DFT results

Calculations on PO(ads) on Ru(0001) with optB88-vdW//rev-vdW-DF2 (remark: the same calculation in rev-vdW-DF2 missed its lab check) yield a formation energy (against H2O(g), PH3(g) and H2(g)) of -2.05 eV.